According to PET-OMat-S (machine-learned potential), LiCa2Y3S6 in C2/m has a volume of 21.5 Å³ per atom.